First-principles data

Calculations on CGeSi2 (P-4m2, tetragonal) with PET-MAD-S 1.6 (machine-learned potential) yield a highest Gamma-point phonon wavenumber of the calculated cell of 648.8 cm-1.
Calculations on the (111) surface of L12 MgAg3 (Pm-3m) (4.7 Å film) with EAM (force field) yield a γ_surf of 0.74 J/m2.
Calculations on the (101) surface of θ-Al2Cu (I4/mcm, tetragonal) (7.6 Å thick) with PBE yield a γ_surf of 1.10 J/m2.
With PBEsol, we obtain for S(Cl) in Cd2ClP (R3m, rhombohedral) (at a (0001) biaxial strain of +2.4% (ordered structure's axes), site fraction 1/7) (remark: doubtful) a unit-cell edge length c of 20.13 Å and a volume change per atom of 0.173 %.
With PBEsol, we obtain for TiTa2NbC4 (P2/m) (remark: doubtful: it includes the strain energy of another functional's geometry) a formation energy of -0.81 eV/atom.
Calculations on neutral Va(Ga) in IGZO (R3m, rhombohedral) (28-atom supercell) with r2SCAN yield a total spin moment ms of the cell of 3 μB and a maximum local spin moment of 0.369 μB.
Calculations on the (001) surface of C11b molybdenum disilicide (15.6 Å thick) with rVV10 yield a work function Φ of 4.59 eV. When MoSi2 (I4/mmm) is measured, the work function is 4.73 eV.
Calculations on the (010) surface of GeSiW (Cmmm, orthorhombic) (4.0 Å thick) with r2SCAN yield a density of states N(E) averaged over approximately EF ± 0.2 eV of 0.948 states/eV per atom.
With PBE+D3(BJ), we obtain for Se4SnV (P2/m, monoclinic) a cell length a of 5.675 Å, a cell length b of 3.564 Å, a unit-cell edge length c of 6.632 Å, a density of 6.013 g/cm^3, an average nearest-neighbor distance of 2.541 Å and a cell angle beta (conventional cell) of 91.57 °.
With PBEsol+D3(BJ), we obtain for the (010) surface of In3GaN4 (Cm) (5.2 Å film) (remark: doubtful: it includes the strain energy of another functional's geometry) a γ_surf of 1.80 J/m2.
Calculations on In substituting for Al (next to 9 Al and 5 Ru) in Ru2Al3 (I4/mmm) (1 in 27) with PBEsol yield a density of states N(E) averaged over approximately EF ± 0.4 eV of 0.336 states/eV per atom.
With HSE03, we obtain for a two-dimensional (2D) nanosheet of Sb2SnTe4 (R-3m, rhombohedral) (1-layer) a computed direct band gap of 0.999 eV.
Calculations on Cd5Se6Zn (R3, rhombohedral) with HSE06@PBE yield a computed widest DOS gap near the Fermi level EF of 1.392 eV and a computed gap between the highest occupied and lowest unoccupied levels of 1.392 eV.
With PBE, we obtain for the (100) surface of FeGePtSi (P2_1, monoclinic) (9.4 Å thick) (remark: doubtful) a γ_surf of 0.96 J/m2.
With LDA, we obtain for the (11-20) surface of ordered Mg0.5Zn0.5O (P3m1, trigonal) (4.9 Å thick) a VBM depth below vacuum of 6.04 eV.
With PBE0@PBE, we obtain for the (11-20) surface of Cd2SeTe (P3m1) (6.7 Å film) a computed direct band gap of 3.143 eV.